DFT results

With ωB97M-V//r2SCAN+rVV10, we obtain for the reaction Si* + F* + Si(CH3)3(OCH3)(g) → Si(OCH3)* + SiF(CH3)3(g) at a top Si atom (originally bonded to 3 O and 1 F) on F-covered α-cristobalite SiO2(101), 4.9 F per nm² (A = 1.63 nm² per surface cell) (remark: not checked against measurements) a ΔE of ligand uptake of -0.29 eV.
With DFT (r2SCAN), we obtain for the 13 O atoms (those within 4 Å of the defect) at an O vacancy (charge 0; the missing O was bonded to 3 In and 1 Zn; nearest metals In at 1.7 Å, In at 2.1 Å, Zn at 2.3 Å, In at 2.4 Å and Zn at 3.3 Å) in amorphous InGaZnO_x (In/Ga/Zn molar ratio 4/1/1) (remark: not checked against measurements; a learned potential made the glass; it may ionize in a larger cell) a mean O 1s binding energy shift in the initial-state approximation, relative to the same atoms without the defect of 0.05 eV.